[rev-vdW-DF2] ScCp3 adsorbed on Sc/Si-terminated ScSi(010) (axes c < a < b) (remark: an adsorbate's ring lies on the surface, and has nearly left its metal): nearest-neighbour distance from adsorbate Sc to surface Sc = 3.51 angstrom, r(Sc–H) within the adsorbate = 2.12 angstrom